With r2SCAN, we obtain for Ta₃Ru₄Rh₂B₆ (P1, #1) a mass density of 12.01 g/cc, a signed distance to the hull of all other phases (positive above) of 8 meV per atom, a cohesive energy Ec of 7.05 eV per atom and a DOS(EF) of 0.46 per eV per atom.
With r2SCAN, we obtain for K3SbO3 (P213) a formation enthalpy of -1.67 eV per atom.
With r2SCAN, we obtain for LuHfPb (P4/nmm, #129) a formation enthalpy of -0.40 eV per atom.
Experiment gives TiN (Fm-3m) a formation enthalpy of -338 kJ/mol (rock-salt (B1), 293 K). With r2SCAN+rVV10, we obtain for osbornite (titanium mononitride) a formation enthalpy of -2.02 eV per atom.
Calculations on MoRh2Zn (P4/mmm) with r2SCAN yield a formation enthalpy of -0.34 eV per atom.
Calculations on NaLi₂Br₃ (P3̄m1, #164) with r2SCAN yield a mass density of 3.41 g/cc, a signed distance to the hull of all other phases (positive above) of 14 meV per atom and a cohesive energy Ec of 3.12 eV per atom.
With r2SCAN, from the optical spectrum, we obtain for TlNi2S2 (I4/mmm) a plasma frequency ωp of the free electrons of 3.43 eV.
With r2SCAN, we obtain for Ba₂TiSnO₆ (P4mm, #99) a net magnetic moment μ of 0.00 μB per atom.